Calculated properties

ordered PbGe0.4Sn0.6 [Imm2, orthorhombic] (+2% biaxial strain in the (010) plane) was studied in PBEsol, where its cell volume per atom equals 36.0 A^3/atom.
Ba4Sr3MgGe4 [Pm, monoclinic] was studied in WC (remark: doubtful: it includes the strain energy of another functional's geometry), where its formation energy from the elements equals -0.54 eV/atom.